Q: What does PBE0-D3(BJ)//ωB97X-D3(BJ) give for gas-phase negative ion formation via e⁻ + CoCl(CO) → Co(CO)⁻ + Cl (remark: not checked against measurements)?
A: The thermochemical threshold energy at 0 K is 3.93 eV.

Q: What does PBE0-D3(BJ)//ωB97X-D3(BJ) give for dissociative electron ionisation of an isolated NbCl<sub>5</sub>(AsH<sub>3</sub>) molecule into NbCl<sub>4</sub>(AsH<sub>3</sub>)⁺, atomic chlorine and 2 outgoing electrons (remark: not checked against measurements)?
A: The thermochemical threshold energy at 0 K is 10.33 eV.

Q: What does PBE0-D3(BJ)//ωB97X-D3(BJ) give for the gas-phase dissociative electron attachment e⁻ + Sn(tBu)(NMe2)3 → Sn(NMe2)3 + tBu⁻ (remark: not checked against measurements)?
A: The thermochemical threshold energy at 0 K is 2.25 eV.

Q: What does ωB97M-V//ωB97X-D3(BJ) give for the gas-phase ion-pair formation e⁻ + GeMe(OMe)2 → GeMe(OMe)⁺ + OCH3⁻ + e⁻ (remark: not checked against measurements)?
A: The thermochemical threshold energy at 0 K is 8.82 eV.

Q: What does PBE0-D3(BJ)//ωB97X-D3(BJ) give for the gas-phase ion-pair dissociation e⁻ + SbOF<sub>2</sub> → SbF<sub>2</sub>⁺ + O⁻ + e⁻ (remark: not checked against measurements)?
A: The thermochemical threshold energy at 0 K is 10.48 eV.

Task: estimate the PBE0-D3(BJ)//ωB97X-D3(BJ) result for the gas-phase dissociative ionization e⁻ + CuCl(py) → CuCl⁺ + pyridine + 2 e⁻ (py: pyridine) (remark: not checked against measurements).
Answer: thermochemical threshold energy at 0 K 11.88 eV

Task: estimate the r2SCAN-D4//ωB97X-D3(BJ) result for electron attachment to an isolated RhCl2(OH) molecule with dissociation into neutral RhCl2 and the OH⁻ anion (remark: not checked against measurements; a ground state's spin is unsure).
Answer: thermochemical threshold energy at 0 K 0.82 eV

Q: What does PBE0-D3(BJ)//ωB97X-D3(BJ) give for the gas-phase ion-pair dissociation e⁻ + TeCl<sub>2</sub> → TeCl⁺ + Cl⁻ + e⁻ (remark: not checked against measurements)?
A: The thermochemical threshold energy at 0 K is 7.87 eV.

Q: What does ωB97M-V//ωB97X-D3(BJ) give for the process ReO<sub>2</sub>Cl<sub>3</sub>(g) + e⁻ → ReO<sub>2</sub>Cl<sub>2</sub>(g) + Cl⁺(g) + 2e⁻ (remark: not checked against measurements)?
A: The thermochemical threshold energy at 0 K is 14.78 eV.

Q: What does CCSD(T)//ωB97X-D3(BJ) give for the gas-phase dissociative ionization e⁻ + BH(OH) → BH + OH⁺ + 2 e⁻ (remark: not checked against measurements)?
A: The thermochemical threshold energy at 0 K is 18.37 eV.

Q: What does r2SCAN-D4//ωB97X-D3(BJ) give for the gas-phase ion-pair formation e⁻ + SiCl4(PMe3) → SiCl4⁻ + PMe3⁺ + e⁻ (remark: not checked against measurements)?
A: The thermochemical threshold energy at 0 K is 6.90 eV.

Task: estimate the CCSD(T)//ωB97X-D3(BJ) result for the gas-phase dissociative electron attachment e⁻ + Si(NMe2)(OMe) → Si(NMe2)⁻ + OCH3 (remark: not checked against measurements; a ground state's spin is unsure).
Answer: thermochemical threshold energy at 0 K 4.48 eV